Calculated properties

Within r²SCAN+D4, orthorhombic Cu2Li4S3 (space group Fmmm, no. 69) is found to have a computed band gap of 1.74 eV.

Rb2PdSe2 (space group Immm) was studied in DFT-HSE06, where its computed band gap equals 1.83 eV.

monoclinic PbCs2GeBr6 (space group P21/m, no. 11) was studied in DFT-r2SCAN, where its computed band gap equals 3.65 eV.

wurtzite zinc sulfide (space group P63mc, no. 186) was studied in DFT-HSE06, where its computed band gap equals 3.50 eV. Experiment gives it a band gap of 3.91 eV (2H, 2 K, gap at Gamma).